r2SCAN+rVV10 gives the etch step (*Si)2(*SiCl)SiCl + Br(g) → Si-Br-Si, with the radical bridging the two atoms whose bond has parted (Br• breaking the Si-Si dimer bond) on Si(100)-(2×1), with one Cl on each dimer atom (1.18 nm² cell) (remark: other bonds change too; the saddle covers only part of the step) a ZPVE correction to the activation barrier from the adsorbed state of -0.01 eV. r2SCAN+rVV10 predicts that the etch step (*N)3SiF + HF(g) + NH3(g) → (*N)2SiF2 + *NH + NH3(g) (HF breaking the Si-N back bond, with NH3 as the proton's relay) on Si₃N₄ (amorphous, surface F: 4.3 nm⁻², surface NH: 4.3 nm⁻²) (Si site with initial bond lengths Si-F 1.58 Å and Si-N 1.73, 1.77, 1.80 Å, breaking the 1.80 Å bond, 1.16 nm² cell) (remark: one patch of a glass that a learned potential made; one site of one small amorphous model; the saddle covers only a later part of the step; the surface is metastable, as it has a lower form) has a zero-point correction to the activation barrier (from the start of the path) of -0.05 eV and a zero-point vibrational energy (ZPVE) contribution to the transition state energy relative to isolated reactants of 0.21 eV. r2SCAN+rVV10 gives the reaction WF5* → WF4* + F* (further dissociation; following WF6 → WF5* + F*; the grafted W is bonded to two O of the surface) on bare m-HfO₂(-111) (1.31 nm² surface cell) (remark: the saddle may be that of another motion) a zero-point correction to the activation barrier of -0.01 eV. r2SCAN+rVV10 gives the reaction O-W(NtBu)2(NMe2)* + NH3 → O-W(NtBu)2(NH2)* + HNMe2 (co-reactant's ligand exchange; following O-H* + W(NtBu)2(NMe2)2 → O-W(NtBu)2(NMe2)* + HNMe2; the grafted W is bonded to one O of the surface) on α-cristobalite SiO₂(101) with a single-silanol density of 4.9 nm⁻² (1.63 nm² supercell) a ZPE(TS) − ZPE(adsorbed reactants) of -0.02 eV, a ZPE contribution to the barrier height measured from the separated reactants of 0.08 eV, a vibrational zero-point contribution to the adsorption energy ΔE_ads in the pre-reaction complex of 0.10 eV and a ZPE correction to the reaction energy from separated reactants to separated products of 0.08 eV. r2SCAN+rVV10 gives the reaction GeCl3* → GeCl2* + Cl* (decomposition of an adsorbed fragment; the group's Cl moves to a surface Ge atom that is two bonds from its site, and its Ge atom bonds to a surface Ge atom that is bonded to its site) at neighbouring atoms of two dimers in one row (Ge-GeCl3 and Ge-Cl) on otherwise clean germanium (001)-(2×1) surface (2.56 nm² surface cell) (remark: other bonds change too; the surface rearranged as it relaxed) a zero-point-energy correction to the energy barrier from the initial state of the path of -0.02 eV and a change in zero-point energy on reaction of 0.01 eV.